crystal & space group & system & method & remark & result \\
\hline
Ag2ZnSiSe4 & P-3m1 & - & MACE-MPA-0 (machine-learned potential) & doubtful: it includes the strain energy of another functional's geometry & formation energy -0.11 eV/atom \\
NiCu7In4 & P-3m1 & at 8 GPa & r²SCAN & - & change in volume -5.561 % \\